r²SCAN gives the (101̄0) surface of Ti₅W₄Al₂B₄C₅ (P6₃/mmc) a surface energy per unit area of 2.42 J/m2.